Computed values

1. interstitial O near the interface of Al2O3 on Ga-terminated GaAs(001), 0.5 Å into the GaAs from interface 2, the lower cation-terminated (001) face of GaAs against Al2O3, bonded to 1 As + 1 Ga at charge 0, bonded to 1 Al + 2 Ga at charge -2: r²SCAN (remark: one site in one model; a metastable level in HSE06; its depth differs with its charge; the same calculation in HSE06 missed its lab check) transition level above valence band of GaAs (-1/-2) 0.07 eV